Simulation summary

α-quartz silicon(IV) oxide, interstitial Au atom, charge 0, spin 1/2, about C1 symmetry, nucleus: O with 2 Si at 1.61 to 1.71 Å, 2.51 Å from the atom with the most spin by r2SCAN on HSE06 geometries (remark: this charge is never the stable one; in a test radical the isotropic part was over 25% off the all-electron value) -> isotropic ¹⁷O hyperfine constant A_iso -86.7 MHz, b(¹⁷O) in A∥ = a + 2b -25.0 MHz